Computed values

Q: What does ωB97M-V//r2SCAN+rVV10 give for the reaction Ni* + 2 Cl* + CH3CN(g) → Ni vacancy + NiCl2(CH3CN)(g) at a top Ni atom (originally bonded to 5 Cl) on NiCl2(10-14) (1.44 nm² cell) (remark: not checked against measurements)?
A: The overall reaction energy, normalized per atom removed is 2.55 eV.

Task: estimate the HISS result for a near-interface Si dangling-bond defect backed by one N and two C at nitrided SiO$_{2}$ on 4H-SiC(11-20) (0.6 Å into the 4H-SiC from interface 2, total charge 0, reaction: Si-H → H in one of that atom's back bonds) (remark: one path at one site in one model; the same calculation in HSE06 missed its lab check).
Answer: forward barrier height 3.42 eV, backward barrier 0.54 eV and reaction energy, ΔE 2.88 eV